* (110) Nb₈Sn surface [I4/mmm], slab thickness = 13.9 Å: HSE06 DOS near EF (about ±0.2 eV) 0.943 states/eV per atom
* (100) YNbSi surface [P4/nmm], slab thickness = 7.9 Å: SOGGA DOS near EF (about ±0.2 eV) 0.962 states/eV per atom
* (100) PtNi₈ surface [I4/mmm], slab thickness = 11.2 Å: HSE06 (remark: doubtful: the cells may be in different spin or electronic states, so their differences needn't come from the stated change) DOS near EF (about ±0.2 eV) 0.256 states/eV per atom, degree of spin polarisation around EF -19.51 %, largest local magnetic moment (spin contribution) 1.082 μ_B
* Sc₂Ru₃Al [Cmmm]: LDA DOS near EF (about ±0.2 eV) 0.877 states/eV per atom
* Ag4In [R-3m], (10-11) surface, 10.3 Å film: PBEsol (remark: doubtful) DOS near EF (about ±0.2 eV) 0.282 states/eV per atom
* VPtSe₃Te [Pm], nanosheet, 2-layer stack: TM DOS near EF (about ±0.2 eV) 0.258 states/eV per atom, degree of spin polarisation around EF 60.19 %, largest local magnetic moment (spin contribution) 1.181 μ_B
* Ti₂Te₃ [C2/m]: r²SCAN DOS near EF (about ±0.2 eV) 0.719 states/eV per atom
* DyTlSe₂ [R3̄m]: HSE06 DOS near EF (about ±0.2 eV) 0.769 states/eV per atom, degree of spin polarisation around EF -93.61 %, largest local magnetic moment (spin contribution) 4.848 μ_B
* TaRh2 [I41/amd], (101) surface, 7.6 Å film: PBEsol DOS near EF (about ±0.2 eV) 0.725 states/eV per atom
* (101̄0) Pd₃Ni₃Ge₂Si surface [P6̄2m], slab thickness = 16.1 Å: HSE06 DOS near EF (about ±0.2 eV) 0.214 states/eV per atom
* Ir7Rh3 [C2/m], (010) surface, 5.7 Å film: HSE03 DOS near EF (about ±0.2 eV) 1.069 states/eV per atom
* Fe₂Al [I4/mmm]: PBEsol (remark: doubtful: it relaxed to a cell whose proportions differ from the given one's by over 8%) DOS near EF (about ±0.2 eV) 0.981 states/eV per atom, ⟨vF⟩ 2.441 10⁵ m/s, degree of spin polarisation around EF 8.57 %, largest local magnetic moment (spin contribution) 1.844 μ_B
* (110) Ni₂AgAl₃ surface [P4/mmm], slab thickness = 10.2 Å: rev-vdW-DF2 (remark: doubtful) DOS near EF (about ±0.2 eV) 0.417 states/eV per atom
* La3GaO [C2/m]: r²SCAN DOS near EF (about ±0.2 eV) 0.788 states/eV per atom
* (001) Au₅Ag₂In₃ surface [C2/c], slab thickness = 5.2 Å: r²SCAN+SOC (remark: doubtful) DOS near EF (about ±0.2 eV) 0.312 states/eV per atom
* Ni3Sb2As2 [P21/c], (010) surface, 6.4 Å film: HSE06 DOS near EF (about ±0.2 eV) 0.619 states/eV per atom
* (112̄0) BaPdSbO₆ surface [P312], slab thickness = 5.3 Å: BLYP DOS near EF (about ±0.2 eV) 0.653 states/eV per atom
* (010) TiNb₂Mo₃ surface [Cmm2], slab thickness = 6.8 Å: PBEsol DOS near EF (about ±0.2 eV) 1.302 states/eV per atom
* La2PtPd2 [Immm], (100) surface, 12.4 Å film: LDA (remark: doubtful) DOS near EF (about ±0.2 eV) 0.573 states/eV per atom
* (100) Mn₄RhCo₃ surface [I4/mmm], slab thickness = 6.1 Å: BEEF-vdW DOS near EF (about ±0.2 eV) 1.164 states/eV per atom, degree of spin polarisation around EF 5.16 %, largest local magnetic moment (spin contribution) 3.534 μ_B
* AgIn₂Sn₂ [I4mm]: PBEsol DOS near EF (about ±0.2 eV) 0.453 states/eV per atom
* NiCu₂Sn₄ [C2/m]: LDA DOS near EF (about ±0.2 eV) 0.354 states/eV per atom
* (112̄0) MnFe₂Ni surface [R3̄m], slab thickness = 3.6 Å: r²SCAN DOS near EF (about ±0.2 eV) 0.649 states/eV per atom, degree of spin polarisation around EF -52.00 %, largest local magnetic moment (spin contribution) 4.106 μ_B
* NiCuAl₂ [R3m]: LDA DOS near EF (about ±0.2 eV) 0.455 states/eV per atom, ⟨vF⟩ 5.238 10⁵ m/s